DFT results

Q: What does r²SCAN+U give for Sc2GaVO6 [R3]?
A: The electron effective mass is 21.00 electron masses.

Q: What does r²SCAN give for Sc₆NiGe₂ [P6̄2m] (remark: metallic, and in good metals electrons carry most of the heat)?
A: The bulk over shear modulus is 2.32, the longitudinal sound speed is 5.53 km/s, the transverse sound speed is 2.89 km/s, the mean sound speed is 3.24 km/s, the Debye temperature is 355 K and the minimum lattice thermal conductivity is 0.85 W/(m K).

Task: estimate the r²SCAN result for Ti2Ir2Au [P4/mbm].
Answer: shear modulus 69.6 GPa, Young's modulus 188 GPa, Poisson ratio 0.35, density 14.1 g/cm³, hydrostatic bulk modulus 209 GPa and universal anisotropy index 0.82

Q: What does r²SCAN shifted to the HSE06 gap give for Ag4TeO5 [I4/m]?
A: The refractive index at 589 nm (across c) is 2.86 and the refractive index at 589 nm (along c) is 2.25.

Task: estimate the r²SCAN result for ScNiSn₃ [Cmmm].
Answer: mean Bader charge (Sc) 1.51 e, mean Bader charge (Ni) -0.71 e and mean Bader charge (Sn) -0.27 e

Q: What does r²SCAN give for ZrCrGa₅ [P4/mmm]?
A: The largest spin moment within a sphere is 2.53 μB.

Q: What does r²SCAN give for ZrAu₆In [C2/m]?
A: The bulk modulus is 138 GPa.

Task: estimate the r²SCAN result for CdAm₆Si₂S₁₄ [P3].
Answer: electrons per atom (filled shells, S 3p) 4.6 and band centre from the Fermi level (filled shells, S 3p) -2.66 eV

Task: estimate the r²SCAN result for NbRhPt₄ [C2/m].
Answer: elastic constant (C44) 102 GPa, elastic constant (C55) 92.3 GPa, elastic constant (C66) 111 GPa, elastic constant (C15) 26.0 GPa, elastic constant (C25) -34.7 GPa and elastic constant (C35) 2.0 GPa

Task: estimate the r²SCAN+U result for LiFe(SO₄)(OH) [P2₁/c].
Answer: gap slope with pressure -1.4 meV/GPa, computed gap slope with log volume 0.07 eV, computed least direct gap slope with log volume 0.09 eV, log moment slope with log volume 0.04 and hydrostatic bulk modulus 51.1 GPa

Task: estimate the HSE result for Sr₅SnSe₆ [C2/m].
Answer: computed least direct gap 2.98 eV, computed band gap with spin-orbit coupling 2.68 eV and computed least direct gap with spin-orbit coupling 2.96 eV

Q: What does r²SCAN give for NiInSn₃ [C2/m]?
A: The states at the Fermi level is 0.32 per eV per atom.